First-principles data

Formula	Case	Method	I-H distance in the transition state (breaking bond) [Å]	Magnitude of the transition state's imaginary frequency (rigid slab) [cm-1]	Net Bader charge on the adsorbate in the transition state [e]	Zero-point correction to the forward barrier [eV]
HI(a) → H(a) + I(a) on the Rh(111) surface predosed with chlorine to a coverage of 7.0 atoms/nm²	slab area 1.01 × 10⁻¹⁴ cm² per cell	rev-vdW-DF2	1.71	484	0.22	-0.05